Computed values

Compound  System  Theory  Remark  Free surface segregation energy E_seg (bulk Mo substitutional reference, as-cleaved solute site, exothermic negative) [eV]
Sn at a Σ = 11 (332)[1-10] symmetric tilt GB in body-centred cubic Mo  solute concentration at the boundary of 1 atom/0.93 nm²  DFT-r2SCAN  not checked against measurements  -2.07